Simulation summary

monoclinic Ag<sub>8</sub>InGa<sub>2</sub> (space group #12) | r²SCAN | nearest-neighbour bond length d(Ag–Ga) 2.79 angstrom | nearest-neighbour bond length d(Ag–In) 2.90 angstrom
Sr3Cu2IrO9 (space group P-3m1) | r²SCAN | nearest-neighbour bond length d(Cu–O) 1.91 angstrom | nearest-neighbour bond length d(Ir–O) 1.92 angstrom | nearest-neighbour bond length d(Sr–O) 2.69 angstrom
Er3Os4Ge13 (space group Pm-3n) | r²SCAN | nearest-neighbour bond length d(Os–Ge) 2.48 angstrom | shortest Ge–Ge distance 2.58 angstrom | nearest-neighbour bond length d(Er–Ge) 3.17 angstrom
rhombohedral Na<sub>3</sub>Rh(NO<sub>2</sub>)<sub>6</sub> (space group #166) | r²SCAN | nearest-neighbour bond length d(N–O) 1.23 angstrom | nearest-neighbour bond length d(Rh–N) 2.07 angstrom | nearest-neighbour bond length d(Na–O) 2.32 angstrom
monoclinic Sr<sub>2</sub>CaNpO<sub>6</sub> (space group #14) | r2SCAN+U | nearest-neighbour bond length d(Np–O) 2.06 angstrom | nearest-neighbour bond length d(Ca–O) 2.32 angstrom | nearest-neighbour bond length d(Sr–O) 2.50 angstrom
Rb2BaO2 (space group P-3m1) | r2SCAN+rVV10 | nearest-neighbour bond length d(Rb–O) 2.69 angstrom | nearest-neighbour bond length d(Ba–O) 2.78 angstrom
tetragonal YMg<sub>4</sub>Zn<sub>2</sub> (space group #136) | r²SCAN | nearest-neighbour bond length d(Mg–Zn) 2.70 angstrom | nearest-neighbour bond length d(Y–Zn) 3.29 angstrom
orthorhombic Cs<sub>2</sub>UAs<sub>2</sub>O<sub>9</sub> (space group #59) | r²SCAN | nearest-neighbour bond length d(As–O) 1.63 angstrom | nearest-neighbour bond length d(U–O) 1.79 angstrom | nearest-neighbour bond length d(Cs–O) 3.06 angstrom
rhombohedral Ti<sub>2</sub>SbTe<sub>2</sub> (space group #166) | r2SCAN+rVV10 | nearest-neighbour bond length d(Ti–Te) 2.77 angstrom | nearest-neighbour bond length d(Ti–Sb) 2.78 angstrom
tetragonal Mn<sub>5</sub>ZnGa<sub>4</sub> (space group #123) | r²SCAN | nearest-neighbour bond length d(Mn–Ga) 2.67 angstrom | nearest-neighbour bond length d(Mn–Zn) 2.68 angstrom
orthorhombic SO<sub>2</sub> (space group #41) | r2SCAN+rVV10 | nearest-neighbour bond length d(S–O) 1.44 angstrom
hexagonal TiPH (space group #187) | r²SCAN | nearest-neighbour bond length d(Ti–H) 1.93 angstrom | nearest-neighbour bond length d(Ti–P) 2.54 angstrom
orthorhombic La<sub>4</sub>Ni<sub>3</sub>Sn (space group #25) | r²SCAN | shortest Ni–Ni distance 2.43 angstrom | nearest-neighbour bond length d(Ni–Sn) 2.63 angstrom | nearest-neighbour bond length d(La–Ni) 2.64 angstrom
orthorhombic MgPd<sub>5</sub>Pt<sub>2</sub> (space group #55) | r²SCAN | nearest-neighbour bond length d(Mg–Pd) 2.73 angstrom | nearest-neighbour bond length d(Pd–Pt) 2.75 angstrom
monoclinic Ce<sub>2</sub>NpN<sub>2</sub>Se<sub>2</sub> (space group #12) | r²SCAN | nearest-neighbour bond length d(Np–N) 2.09 angstrom | nearest-neighbour bond length d(Ce–N) 2.41 angstrom | nearest-neighbour bond length d(Np–Se) 2.93 angstrom
CaLaPd (space group P21/c) | r²SCAN | nearest-neighbour bond length d(La–Pd) 2.93 angstrom | nearest-neighbour bond length d(Ca–Pd) 3.08 angstrom
monoclinic Ag(O<sub>2</sub>)F<sub>2</sub> (space group #12) | r2SCAN+rVV10 | shortest O–O distance 1.21 angstrom | nearest-neighbour bond length d(Ag–F) 2.11 angstrom
rhombohedral Rb<sub>4</sub>NaCe<sub>3</sub>O<sub>8</sub> (space group #166) | r2SCAN+U | nearest-neighbour bond length d(Ce–O) 2.30 angstrom | nearest-neighbour bond length d(Na–O) 2.53 angstrom | nearest-neighbour bond length d(Rb–O) 2.82 angstrom
rhombohedral Ti<sub>2</sub>Ni<sub>3</sub>Sn<sub>2</sub> (space group #160) | r²SCAN | nearest-neighbour bond length d(Ni–Sn) 2.55 angstrom | nearest-neighbour bond length d(Ti–Ni) 2.55 angstrom
monoclinic Mn<sub>3</sub>Ga<sub>2</sub>Al<sub>2</sub> (space group #12) | r²SCAN | nearest-neighbour bond length d(Mn–Ga) 2.62 angstrom | nearest-neighbour bond length d(Mn–Al) 2.64 angstrom
orthorhombic Ca<sub>5</sub>MgPd<sub>6</sub> (space group #71) | r²SCAN | nearest-neighbour bond length d(Mg–Pd) 2.82 angstrom | nearest-neighbour bond length d(Ca–Pd) 2.92 angstrom
tetragonal Ti<sub>2</sub>FePd (space group #123) | r²SCAN | nearest-neighbour bond length d(Ti–Fe) 2.59 angstrom | nearest-neighbour bond length d(Ti–Pd) 2.75 angstrom
orthorhombic CaNi<sub>2</sub>Zn<sub>10</sub> (space group #69) | r²SCAN | nearest-neighbour bond length d(Ni–Zn) 2.47 angstrom | shortest Zn–Zn distance 2.50 angstrom | nearest-neighbour bond length d(Ca–Zn) 3.02 angstrom
monoclinic SrAu(SeO<sub>3</sub>)<sub>2</sub> (space group #15) | r²SCAN | nearest-neighbour bond length d(Se–O) 1.67 angstrom | nearest-neighbour bond length d(Au–O) 2.14 angstrom | nearest-neighbour bond length d(Sr–O) 2.60 angstrom